PBE predicts that the (001) Zintl phase TlNa surface (d_slab = 5.8 Å) has a γ_surf of 0.37 J m-2.
PBEsol predicts that the (110) AlInN2 surface in #122 (d_slab = 10.0 Å) has a γ_surf of 1.92 J m-2.
optB88-vdW predicts that the (001) NbTiN2 surface in #141 (d_slab = 8.6 Å) (remark: doubtful: it includes the strain energy of another functional's geometry) has a γ_surf of 1.61 J m-2.
PBEsol predicts that the (001) surface of LaNbO4 in I41/a (11.5 Å film) has a γ_surf of 0.73 J m-2.
PBEsol predicts that the (010) AlIn4As2Sb3 surface in #8 (d_slab = 4.5 Å) has a γ_surf of 0.42 J m-2.
PBEsol predicts that the (10-10) Hf3Sc surface in #194 (d_slab = 11.1 Å) (remark: doubtful: it includes the strain energy of another functional's geometry) has a γ_surf of 1.78 J m-2.
LDA gives the (100) AuZnGe2 surface in #31 (d_slab = 8.0 Å) (remark: doubtful: it includes the strain energy of another functional's geometry) a γ_surf of 0.59 J m-2.
PBE predicts that the (100) GaMnNi2 surface in #139 (d_slab = 7.5 Å) (remark: doubtful: it includes the strain energy of another functional's geometry) has a γ_surf of 1.96 J m-2.
LDA predicts that the (001) fcc Ti surface (d_slab = 6.2 Å) has a γ_surf of 1.92 J m-2. When Ti (P63/mmc) is measured, the mean surface energy is 1.7 J/m².
r2SCAN predicts that the (11-20) wurtzite MgTe surface (d_slab = 20.5 Å) (remark: doubtful: it includes the strain energy of another functional's geometry) has a γ_surf of 0.36 J m-2.
SevenNet-l3i5 (machine-learned potential) predicts that the (10-10) GaPtY surface in #189 (d_slab = 18.9 Å) has a γ_surf of 1.12 J m-2.
PBE predicts that the (110) AlCuTa2 surface in #47 (d_slab = 9.3 Å) has a γ_surf of 2.07 J m-2.